- ZnEt2/Re(0001) adsorption system with no coadsorbates, coverage 0.95 per nm², reacted: split into ZnC2H5 (on Re) and C2H5 (on Re), 1 Zn-C bond opened: vdW-DF2 shortest bond from adsorbate Zn to surface Re 2.81 Å